Simulation summary

- LuFeAl2 (Cmcm), element: Fe: r2SCAN, calibrated isomer shift of ⁵⁷Fe -0.03 mm/s
- YFe2Ge2 (I4/mmm), element: Fe: r2SCAN, calibrated isomer shift of ⁵⁷Fe 0.37 mm/s